First-principles data

Cd2HgSe4Zn [Amm2], In_Cd, 1 out of 8 / SevenNet-0+D3(BJ) (machine-learned potential) / energy of substitution: -0.09 eV
Al3Ni2Ru2Ti [Cm], Sc_Ti, 1 out of 4 / GGA-PBEsol (remark: doubtful: it relaxed to a cell whose proportions differ from the given one's by over 8%) / energy of substitution: 0.19 eV
AlPd2Y [P63/mmc], Ni_Al, 1 out of 8 / r²SCAN (remark: doubtful) / energy of substitution: 1.57 eV
C11b Cr2Al [I4/mmm], Ir substituting for Al, 1 in 9 / MACE-MPA-0 (machine-learned potential) / energy of substitution: 0.20 eV
Y2TaPt4Ge3 [C222], Au substituting for Pt (site 3 of 3), 1 in 12 / GGA-PBEsol / energy of substitution: 1.32 eV
La2LiO6Ru [C2/m], Re_Ru, 1 out of 4 / AM05 (remark: not the ground state; doubtful: it includes the strain energy of another functional's geometry) / energy of substitution: -2.11 eV
Ge3S2SnTe2 [Pm], Al_Ge (next to 1 S), 1 out of 12 / LDA (remark: doubtful: it includes the strain energy of another functional's geometry) / energy of substitution: -0.47 eV
FeSi-type AlPt, Ga_Pt, 1 out of 16 / HSE / energy of substitution: 2.65 eV
tetragonal BaO2, Hf_Ba, 1 out of 16 / GGA-PBEsol (remark: doubtful: the cells may differ in a second way, such as a distortion that only some of them made, so their differences needn't come from the stated change) / energy of substitution: -0.97 eV
BCuS2 [I-42d], Br_S, 1 out of 16 / r²SCAN / energy of substitution: 2.19 eV
N6Nb5Zr [P-6m2], O_N (site 1 of 3), 1 out of 24 / r²SCAN / energy of substitution: -1.30 eV
La2CuGa4Al3 [C222], Si substituting for Ga (site 2 of 3), 1 in 12 / SG4 (remark: doubtful: it includes the strain energy of another functional's geometry) / energy of substitution: 0.41 eV
As3Ga5InP3 [Pmm2], Si_As (site 1 of 2), 1 out of 6 / BEEF-vdW / energy of substitution: 1.41 eV
brannerite O6Ti2U, Sc_Ti, 1 out of 8 / MACE-MPA-0 (machine-learned potential) / energy of substitution: -1.44 eV
CdHg3Se5Zn [Imm2], Bi_Se (site 4 of 5), 1 out of 15 / r2SCAN+SOC (remark: doubtful: it includes the strain energy of another functional's geometry) / energy of substitution: 2.09 eV
Bi2Ca4Sb [I-42d], In_Bi, 1 out of 8 / r²SCAN / energy of substitution: 0.66 eV
6H-BaRuO3 [P63/mmc], P substituting for O (site 2 of 2), 1 in 18 / r2SCAN+D3(BJ)-ATM / energy of substitution: 4.49 eV
hexagonal MoSi2, Nb_Si, 1 out of 18 / rev-vdW-DF2 (remark: doubtful: it includes the strain energy of another functional's geometry) / energy of substitution: 1.90 eV
CsHgLiTe2 [I-4m2], Zn_Li, 1 out of 5 / r²SCAN / energy of substitution: 2.08 eV
LaTaO4 [Cmc21], Pt substituting for Ta, 1 in 4 / optB88-vdW (remark: doubtful: it includes the strain energy of another functional's geometry) / energy of substitution: 9.95 eV
L12-ordered CoPt3, Mo_Pt, 1 out of 24 / GGA-PBEsol / energy of substitution: -0.76 eV
AlLiO6Si2 [C222], S_O (3-fold site), 1 out of 18 / GGA-PBEsol / energy of substitution: 3.91 eV
GaN6Sc2Y3 [Cm], P_N (next to 2 Ga, 3 Sc and 1 Y), 1 out of 18 / GGA-PBEsol / energy of substitution: 0.59 eV
CuRu3Ta2Ti2 [R3m], Pt_Cu, 1 out of 4 / GGA-PBEsol / energy of substitution: -0.98 eV
KNaPdSe2 [Cmc21], Fe substituting for Pd, 1 in 6 / PET-OMat-S (machine-learned potential) / energy of substitution: 0.88 eV
CoMgRuTa [F-43m], Ir_Co, 1 out of 8 / LDA (remark: doubtful: it includes the strain energy of another functional's geometry) / energy of substitution: -0.97 eV
CGe5Si4 [Imm2], Ga_Si (site 1 of 4), 1 out of 20 / GGA-PBEsol / energy of substitution: 0.05 eV
CaPb4S5 [I4/m], Sb_Pb, 1 out of 12 / r2SCAN+SOC (remark: doubtful: it includes the strain energy of another functional's geometry) / energy of substitution: 1.41 eV
2H-BaNiO3 [P63/mmc], Ge substituting for Ni, 1 in 6 / GGA-PBEsol / energy of substitution: -2.55 eV
Ba2Ca3Sr2 [R-3m], Hf_Ca (next to 3 Ba, 1 Ca and 4 Sr), 1 out of 12 / vdW-DF-cx (remark: doubtful: it includes the strain energy of another functional's geometry) / energy of substitution: 2.34 eV
I6RuZr [P31m], Ti_Zr, 1 out of 6 / HSE06+D3(BJ) / energy of substitution: 1.13 eV
In2GaAl3P6 [Pm], Ge substituting for In (site 2 of 2), 1 in 4 / mBEEF (remark: doubtful: it includes the strain energy of another functional's geometry) / energy of substitution: 1.37 eV